Calculated properties

At the r2SCAN+D3(BJ) level, NbSn2S2Se4 (P3m1) (-1.2% biaxial strain in the (0001) plane) shows an εzz (z normal to the (0001) plane) of 0.583 %.